HfPd3Al2 (P-3m1), (10-10) surface, 11.5 Å thin film by r²SCAN => calculated band gap 0.00 eV